Within HSE06, a Fᵢ-Ca_Hf pair in monoclinic HfO₂ (remark: Ca_Hf–F_i can rearrange into a lower defect; shallow levels aren't counted) is found to have a lowest stable charge of -3 e.